[HSE06 (our DFT code, unrelaxed)] B_i in the a-Ti₀.₅₀(Si,Ge)0.50 layer of a contact to Si₀.₅Ge₀.₅ (site 3, coordination 3 Ti + 4 Ge + 1 Si, sample 16): dopant segregation energy referenced to the bulk = -0.563 eV, n-SBH change = -0.191 eV
[HSE06 (our DFT code, unrelaxed)] Ga_Si at the a-Ti₀.₅₀(Si,Ge)0.50/Si₀.₅Ge₀.₅ contact (sample 13, plane 3, site 2, neighbours: 1 Ge, 3 Si): dopant segregation energy referenced to the bulk = -0.453 eV, n-SBH change = 0.376 eV
[HSE06+SOC] Al-doped a-Ti₀.₅₀(Si,Ge)0.50/Si₀.₅Ge₀.₅ contact (sample 4, dopant on Ge site 3 in plane 5, with 1 Ge and 3 Si neighbors): dopant segregation energy referenced to the bulk = -0.463 eV, n-SBH change = 0.780 eV
[r2SCAN (VASP, relaxed)] As_Si at the a-Ti₀.₅₀(Si,Ge)0.50/Si₀.₅Ge₀.₅ contact (sample 4, plane 5, site 1, neighbours: 1 Ge, 3 Si): dopant segregation energy referenced to the bulk = -0.348 eV, n-SBH change = -0.692 eV, dopant-induced volume change = 5.77 Å³
[PET-MAD (a learned potential, unrelaxed)] As_Si at the a-Mo₀.₃₃Si₀.₆₇/Si contact (sample 1, plane 1, site 1, neighbours: 1 Mo, 4 Si): dopant segregation energy referenced to the bulk = 0.171 eV
[r2SCAN (VASP, relaxed)] Se replacing Ge in layer 1 at an amorphous Ti₀.₅₀(Si,Ge)0.50 contact to Si₀.₅Ge₀.₅ (sample 4, site 3, nearest neighbours: 4 Ti, 2 Ge, 1 Si): dopant segregation energy referenced to the bulk = -2.85 eV, n-SBH change = 0.0747 eV, dopant-induced volume change = 1.68 Å³
[PET-MAD (a learned potential, unrelaxed)] In-on-Si defect in atomic layer 3 (site 1, next to 4 Si atoms) of the Si/amorphous Ti₀.₃₃Si₀.₆₇ junction, sample 3: dopant segregation energy referenced to the bulk = 0.163 eV
[r2SCAN (VASP, relaxed, spin orbit: False)] substitutional Sb at Ge site 20, coordinated by 7 Ti, 1 Ge and 1 Si, on the film side of the a-Ti₀.₅₀(Si,Ge)0.50/Si₀.₅Ge₀.₅ interface (wide sample 6): dopant segregation energy referenced to the bulk = -0.555 eV, n-SBH change = -0.00587 eV, dopant-induced volume change = 5.63 Å³
[r2SCAN (our DFT code, unrelaxed)] P for Si in plane 4 (site 2, with 4 Si as neighbours) at a contact of amorphous Co0.50Si0.50 on Si, sample 1: dopant segregation energy referenced to the bulk = -0.576 eV, n-SBH change = -0.626 eV
[r2SCAN (VASP, relaxed)] B-on-Si defect in atomic layer 3 (site 1, next to 4 Si atoms) of the Si/amorphous Ti₀.₃₃Si₀.₆₇ junction, sample 3: dopant segregation energy referenced to the bulk = -0.236 eV, n-SBH change = 0.698 eV, dopant-induced volume change = -10.1 Å³
[PET-MAD (a learned potential, unrelaxed)] Al for Si in the film (site 5, with 6 Ti and 2 Si as neighbours) at a contact of amorphous Ti0.50Si0.50 on Si, sample 6: dopant segregation energy referenced to the bulk = 0.149 eV
[r2SCAN (our DFT code, unrelaxed)] S_Si at the a-Ti₀.₅₀(Si,Ge)0.50/Si₀.₅Ge₀.₅ contact (sample 12, plane 1, site 1, neighbours: 2 Ge, 2 Si): dopant segregation energy referenced to the bulk = -1.38 eV, n-SBH change = -0.800 eV
[HSE06 (VASP, unrelaxed)] As-on-Ge defect in atomic layer 2 (site 2, next to 4 Ge atoms) of the Ge/amorphous Ti₀.₅₀Ge₀.₅₀ junction, sample 1: dopant segregation energy referenced to the bulk = -0.498 eV, n-SBH change = -0.427 eV
[r2SCAN (VASP, relaxed, spin orbit: False)] In for Si in plane 1 (site 1, with 2 Ge and 2 Si as neighbours) at a contact of amorphous Ti0.50(Si,Ge)0.50 on Si0.5Ge0.5, sample 7: dopant segregation energy referenced to the bulk = -0.558 eV, n-SBH change = 0.469 eV, dopant-induced volume change = 10.6 Å³
[PET-MAD (a learned potential, unrelaxed)] As-doped a-Ti₀.₅₀Si₀.₅₀/Si contact (wide-cell sample 1, dopant on Si site 1 in plane 4, with 4 Si neighbors): dopant segregation energy referenced to the bulk = -0.0707 eV
[PET-MAD (a learned potential, unrelaxed)] substitutional Ga on Si site 10 (6 Ti and 2 Si neighbors) in the film of the amorphous Ti₀.₅₀Si₀.₅₀/Si contact (sample 15): dopant segregation energy referenced to the bulk = 0.193 eV